r²SCAN+rVV10 gives Cs₃AcTh₂Te₆ (C2/m) a mean Bader charge (Cs) of 0.73 e, a mean Bader charge (Ac) of 1.79 e, a mean Bader charge (Th) of 1.92 e and a mean Bader charge (Te) of -1.30 e. DFT-r2SCAN predicts that Cu₃In₃Ta₂S₈ (C2) has a distance to the next valence band of 0.17 eV. DFT-r2SCAN predicts that TaCoCuAl (F4̄3m) has a states at the Fermi level per eV per atom of its element (Ta 5d) of 0.061, a states at the Fermi level per eV per atom of its element (Co 3d) of 0.095, a states at the Fermi level per eV per atom of its element (Cu 3d) of 0.016 and a states at the Fermi level per eV per atom of its element (Al 3p) of 0.022. DFT-r2SCAN predicts that Rh₂PdIn₃ (P4/mmm) has an electrons per atom (filled shells, In 5p) of 2.0 and a band centre from the Fermi level (filled shells, In 5p) of -4.16 eV. DFT-r2SCAN gives Na2YPaS4 (P2/m) a sizes of spin moments (with spin-orbit coupling, Pa) of 1.11 μB. DFT-HSE06 gives CdGeBi₂ (I4̄2d) a theoretical band gap of 0.00 eV. DFT-r2SCAN gives BaSr₂MgSi₂O₈ (P3̄m1) a field gradient Vzz (Si) of -2.68 ×10²¹ V/m² and a field gradient's asymmetry (Si) of 0.00. DFT-r2SCAN gives Ta₂Au (P4₂/mnm) a mean Bader charge (Ta) of 0.74 e and a mean Bader charge (Au) of -1.47 e. DFT-r2SCAN gives CaLaGe3 (Cmcm) a mean Bader charge (Ca) of 1.35 e, a mean Bader charge (La) of 1.47 e and a mean Bader charge (Ge) of -0.94 e. r²SCAN+U predicts that MgMn₄O₈ (P1̄) has a largest spin moment within a sphere of 3.30 μB. r²SCAN+rVV10 predicts that Ba₂BiFeS₅ (Pnma) has an elastic constant (C11) of 75.6 GPa, an elastic constant (C12) of 21.7 GPa, an elastic constant (C13) of 15.7 GPa, an elastic constant (C22) of 74.9 GPa, an elastic constant (C23) of 35.5 GPa and an elastic constant (C33) of 43.4 GPa. DFT-r2SCAN gives MoPt₆Ga (P4/mmm) a mean Bader basin volume (Mo) of 12.1 Å³, a mean Bader basin volume (Pt) of 16.4 Å³ and a mean Bader basin volume (Ga) of 10.8 Å³.